Simulation summary

orthorhombic ordered Zr0.25Ti0.75O2 in C222, nitrogen-on-oxygen substitution (site 2 of 3), 1 in 24 by SevenNet-0 (machine-learned potential) → energy of substitution 4.40 eV
chalcopyrite zinc germanium arsenide, neutral germanium-site vacancy, 32-atom cell, from the pure elements by r2SCAN+D3(BJ) (remark: doubtful: it includes the strain energy of another functional's geometry) → E_f 3.87 eV
tetragonal scheelite bismuth vanadate(001) surface in I41/a, 8.7 Å film by PBEsol → γ_surf 0.49 J/m^2
K2MgCrF6 in I4/mmm by vdW-DF-cx+U → highest spin moment of any atom 3.841 Bohr magnetons